r²SCAN run on NbIn₂O₅ (Pnma) (remark: the magnetic order is undecided) finished: magnetization M = 0.1 μB/atom